TASK run on O vacancy in the near-interface region of amorphous HfO2 on a single WSe2 layer, 2.0 Å deep in the a-HfO2 layer measured from interface 2, bonded to 3 Hf (remark: one site in one model; shallow levels aren't counted; the defect moves or rebonds away from this site; a lower structure may be missing) finished: q_stable at EF = EV(monolayer WSe2) = 2 e, charge state with the lowest formation energy for EF at the CBM of ML WSe2 = 0.00 e